First-principles data

Crystal & Case & Theory & Result \\
\hline
C₁₀H₈N₂ in an aqueous medium & singlet; ligand, in any protonation state: 2,2′-bipyridine & B3LYP-D4/C-PCM with no outer waters & zero-point energy 414.4 kJ/mol \\
[MoO₃(C₂H₄O₂)]²⁻ anion in water & distorted trigonal bipyramidal, singlet, ligand bound by 2 alcohol O; ligand, in any protonation state: ethylene glycol & B3LYP-D4/C-PCM with no outer waters & zero-point energy 188.1 kJ/mol; coordination number of Mo 5 \\
aqueous [MnF4]²⁻ & tetrahedral, sextet & B3LYP-D4/C-PCM with no outer waters & zero-point energy 12.0 kJ/mol; harmonic wavenumber of the symmetric stretch of the bonds to Mn 404 cm-1; coordination number of Mn 4 \\
aqueous [Zn(C6H4O2)2]²⁻ & distorted tetrahedral, singlet, ligand bound by 4 phenolic O; ligand, in any protonation state: catecholate & B3LYP-D4/C-PCM with no outer waters & zero-point energy 450.9 kJ/mol; coordination number of Zn 4 \\